DFT results

Task: estimate the RPBE result for diffusion of aluminum in bulk iridium (remark: the same calculation in r2SCAN missed its lab check).
Answer: migration energy of the Al–vacancy pair on Ir sites 2.33 eV